Simulation summary

Within HSE06 hybrid DFT, LaAl3O6 [P3m1] is found to have a computed band gap of 3.84 eV.

Within PET-MAD-S 1.6+D3(BJ) (machine-learned potential), Ruddlesden-Popper Sr2TiO4 [I4/mmm, #139] (-1.5% (100) biaxial strain) is found to have a ΔE vs. the undeformed cell of 6.017 meV per atom and a half-trace of the in-plane stress tensor (compression negative) of -4.890 GPa.